DFT results

FeNi9Zn2 (P4/mmm), -2% biaxial strain in the (001) plane
functional: DFT (PBEsol)
out-of-plane strain ε_⊥ for the (001) orientation: 2.438 %

tetragonal Mo-Ir-Rh-Cu compound Mo₄IrRhCu₂ (P4/mmm, no. 123), (001) plane strained biaxially by -1.5%
functional: r2SCAN meta-GGA
out-of-plane strain ε_⊥ for the (001) orientation: 1.548 %

tetragonal Fe-Ir compound Fe₃Ir (P4/mmm, no. 123), (001) plane strained biaxially by +1.2%
functional: DFT (PBEsol)
out-of-plane strain ε_⊥ for the (001) orientation: -1.350 %

CuZr2Sb3 (P-4m2), -1% biaxial strain in the (001) plane
functional: DFT (PBEsol)
out-of-plane strain ε_⊥ for the (001) orientation: 0.897 %

FePt2Ni (P4/mmm), -1.5% biaxial strain in the (001) plane
functional: r2SCAN meta-GGA
out-of-plane strain ε_⊥ for the (001) orientation: 1.721 %

tetragonal Cu-Zn compound Cu₄Zn₅ (I4/mmm, no. 139), (001) plane strained biaxially by +1%
functional: r2SCAN meta-GGA
out-of-plane strain ε_⊥ for the (001) orientation: -1.583 %

tetragonal Cr-Ni-Al compound CrNi₂Al₃ (P4/mmm, no. 123), (001) plane strained biaxially by +1%
functional: r2SCAN meta-GGA
remark: not the ground state
out-of-plane strain ε_⊥ for the (001) orientation: -1.609 %

CuAl8 (I4/mmm), -1% biaxial strain in the (001) plane
functional: r2SCAN meta-GGA
out-of-plane strain ε_⊥ for the (001) orientation: 0.542 %